Simulation summary

* single H2 molecule in an interstitial position in amorphous InGaZnO4, mean over sites beside voids: HISS + transition-state theory with r2SCAN prefactors (remark: a learned potential made the glass; not checked against measurements) log10 of the hop frequency (s⁻¹) of H2 over its lowest migration barrier at 100 °C, q = 0 1.4, log10 of the hop frequency (s⁻¹) of H2 over its lowest migration barrier at 250 °C, q = 0 4.6, log10 of the hop frequency (s⁻¹) of H2 over its lowest migration barrier at 400 °C, q = 0 6.4